[LAK on r²SCAN geometries] amorphous 3:1:2 indium-gallium-zinc oxide, H atom (of a hydroxyl; nearest O at 0.972 and 2.23 Å; its O has In at 2.17 Å (which has 5 O), In at 2.29 Å (5 O), In at 2.38 Å (5 O)) at an O vacancy holding two H (charge +2; as one H on metal and a hydroxyl; the missing O was bonded to 4 In; nearest metals In at 2.0 Å, In at 2.2 Å, In at 2.3 Å, In at 2.5 Å and Ga at 3.5 Å) (remark: such values missed their lab check, which had only other elements; a learned potential made the glass; includes a lasting rearrangement of the glass): quadrupole coupling C_Q of ²H = 0.280 MHz, field-gradient asymmetry η = 0.05
[DD-RSH-CAM + a hydrogenic model with r²SCAN's band mass] rutile SnO2 in P42/mnm, interstitial Li (remark: a lower state may be missing; the host's gap may be too wide; this method missed its lab check): transition level above valence band (+1/0) = 4.12 eV, transition level below conduction band (+1/0) = 0.03 eV
[HSE06] YRh₂Si (yttrium rhodium silicide) in No. 194, structure optimized with r2SCAN: ballistic conductance per area (across the (0001) plane) = 0.444 ×10¹⁵ S/m², ballistic conductance per area (across the (10-10) plane) = 0.143 ×10¹⁵ S/m², ballistic conductance per area (across the (11-20) plane) = 0.143 ×10¹⁵ S/m², ballistic conductance per area (across the (10-11) plane) = 0.197 ×10¹⁵ S/m²
[CCSD(T)//ωB97X-D3(BJ)] the gas-phase dissociative ionization e⁻ + SiH2(nPr) → SiH(nPr) + H⁺ + 2 e⁻ (remark: not checked against measurements): thermochemical threshold energy at 0 K = 16.45 eV
[r²SCAN+rVV10] α-AlF₃, (112̄0) surface, reaction Al* + 3 F* + 3 CH4(g) → Al vacancy + Al(CH3)3(g) + 3 HF(g) at a top Al atom (originally bonded to 5 F), 1.39 nm² supercell (remark: this method missed its lab check on which materials etch): overall reaction energy per atom removed = 10.25 eV
[optB88-vdW//rev-vdW-DF2] elementary step cyclo[C(CHC)CHCHCHCHCH]* → cyclo[C(CHC)CHCCHCHCH]* + H* on the Ru(0001) surface (remark: not checked against measurements): reaction energy (each species adsorbed separately) = 0.38 eV
[HSE06 on r²SCAN+rVV10 geometries] a free-standing (011) film of 8 cation layers cut from polar orthorhombic (Pca21) HfO2, polar axis c, at +3% biaxial strain, with 1 × (OH⁻ added on the positive face and H⁺ added on the negative face) per 39 Å² cell (remark: not checked against measurements; sensitive to the arrangement of H; the k-mesh can miss a band edge): electron affinity (from the bulk band edge, polarization's positive face) = 2.34 eV, electron affinity (from the bulk band edge, polarization's negative face) = 0.35 eV
[r²SCAN+rVV10] acetone adsorbed on α-cristobalite SiO2(101) with 4.9 single silanols per nm², 0.61 intact molecules per nm²: net Bader charge on the adsorbate = 0.05 e, vacuum level shift on adsorption = -0.53 eV
[r²SCAN+rVV10] otherwise H-covered Si(110), band of the antisymmetric Si-H stretch of SiH3 bonded to Ge (2 modes per cell) at the reacting site after the step Si2H6(g) → SiH3* + SiH3* (at two bonded surface atoms (bare Ge and bare Ge)), 1.3 nm² cell (remark: the product may have lower forms): mean length of the stretching bonds = 1.486 Å, Cartesian force constant between the bond's two atoms (along the bond) = 16.5 eV/Å²
[CCSD(T)//ωB97X-D3(BJ)] vapor-phase elimination of atomic F from TiF₄ to give TiF₃ (remark: not checked against measurements): bond dissociation energy at 0 K = 5.76 eV
[r²SCAN+rVV10] isolated slab of 6 cation layers cut parallel to the (001) plane of β-Ga₂O₃ (space group C2/m), indices based on a 12.2 × 3.0 × 5.8 Å unit cell, bare surfaces (remark: the same calculation in HSE06 missed its lab check; the k-mesh can miss a band edge): ionisation energy (from the bulk band edge, mean of both faces) = 9.68 eV
[rev-vdW-DF2] AlH(CH₃)F/γ-TiAl(110) (Al-terminated): shortest bond from adsorbate Al to surface Al = 2.68 Å, shortest bond from adsorbate Al to surface Ti = 2.73 Å, shortest bond from adsorbate F to surface Al = 1.86 Å, shortest bond from adsorbate H to surface Ti = 1.87 Å, Al-C bond length within the adsorbate = 1.97 Å, C-H bond length within the adsorbate = 1.10 Å